rutile (TiO$_{2}$)_16 cell with Zn occupying 1 of the Ti sites and 1 of the interstitial sites, energetically preferred among the configurations studied, no residual stress, space group No. 8 (Cm), a ≤ b (ideal rutile host axes), monodomain at 0 K with strain held fixed
functional: r²SCAN+rVV10 with PBEsol's Born charges and ε∞
remark: this method missed its lab check; the rutile cell can't hold a distortion that may lower it; undoped rutile TiO2 comes out much too soft
differential permittivity along c averaged over fields from −1 to +1 MV/cm: 138
induced polarization along c at 1 MV/cm: 12.12 μC/cm²
charged energy density for a c-axis field of 1 MV/cm: 5.92 J/cm³

K/Nb co-doped perovskite BaTiO$_{3}$ (1 K_Ba + 1 Nb_Ti per 8 f.u.), single special quasi-random structure, zero-stress relaxed, space group Cm (No. 8), pseudocubic axes with a ≤ b ≤ c, monodomain, 0 K, constant-strain conditions
functional: DFT-LDA
remark: the same calculation in r2SCAN+rVV10 missed its lab check; seems to include a switch that may be irreversible; the cell is polar, so this may be a frozen ferroelectric's response
differential permittivity along c averaged over fields from −1 to +1 MV/cm: 246
polarization change ΔP from 0 to 1 MV/cm along the stiffer of the ±c directions: 5.53 μC/cm²
stored energy density U for a 1 MV/cm field in the less polarizable sense of the c axis: 2.57 J/cm³
polarization change ΔP from 0 to 1 MV/cm along the softer of the ±c directions: 37.92 μC/cm²
stored energy density at 1 MV/cm along c (softer field polarity): 3.23 J/cm³

a (111) superlattice of perovskite CaTiO3 and CaHfO3, 3 and 1 cation planes in turn, stress-free, space group P21/c, pseudocubic axes a ≤ b ≤ c, single domain at 0 K and fixed strain
functional: DFT-LDA
remark: the same calculation in r2SCAN+rVV10 missed its lab check; r2SCAN+rVV10 overestimates undoped CaTiO3's permittivity
out-of-plane ε$_{r}$ between E = ±1 MV/cm: 75.3
out-of-plane polarisation induced by a field of 1 MV/cm: 6.58 μC/cm²
W$_{st}$ (1 MV/cm, E ⊥ layers): 3.22 J/cm³

perovskite (SrZrO$_{3}$)_8 cell with Zr occupying 1 of the Sr positions and 1 more left vacant, lowest-energy configuration found, zero stress, Pmm2, pseudocubic axes a ≤ b ≤ c, single domain at 0 K, clamped strain
functional: DFT (PBEsol)
remark: not checked against measurements; the cell is polar, so this may be a frozen ferroelectric's response
secant permittivity along a between ±1 MV/cm: 53.3
a-axis polarisation induced by a field of 1 MV/cm: 4.63 μC/cm²
ESD at 1 MV/cm along a: 2.29 J/cm³

perovskite SrTiO$_{3}$/SrHfO$_{3}$ (110) superlattice, 2/2 period, free-standing, monoclinic Pc, a$_{pc}$ ≤ b$_{pc}$, one domain at 0 K, constant strain
functional: r²SCAN+rVV10 with PBEsol's Born charges and ε∞
remark: this method missed its lab check; the cell is polar, so this may be a frozen ferroelectric's response; omits the quantum motion that keeps real SrTiO3 non-polar
out-of-plane ε$_{r}$ between E = ±1 MV/cm: 57.8
out-of-plane polarisation induced by a field of 1 MV/cm: 5.03 μC/cm²
W$_{st}$ (1 MV/cm, E ⊥ layers): 2.51 J/cm³

superlattice of alternating (100) layers of anatase TiO$_{2}$ and HfO$_{2}$, 2 and 2 cation planes in turn, stress-free, space group Pmna, the ideal anatase cell's axes, single domain at 0 K and fixed strain
functional: DFT-LDA
remark: the same calculation in r2SCAN+rVV10 missed its lab check; functionals give different space groups
out-of-plane ε$_{r}$ between E = ±1 MV/cm: 23.7
out-of-plane polarisation induced by a field of 1 MV/cm: 2.01 μC/cm²
W$_{st}$ (1 MV/cm, E ⊥ layers): 1.01 J/cm³

a (111) superlattice of perovskite BaTiO3 and BaZrO3, 1 and 1 cation planes in turn, stress-free, space group Fm-3m, pseudocubic axes a ≤ b ≤ c, single domain at 0 K and fixed strain
functional: DFT-LDA
remark: the same calculation in r2SCAN+rVV10 missed its lab check
out-of-plane ε$_{r}$ between E = ±1 MV/cm: 82.3
out-of-plane polarisation induced by a field of 1 MV/cm: 7.20 μC/cm²
W$_{st}$ (1 MV/cm, E ⊥ layers): 3.52 J/cm³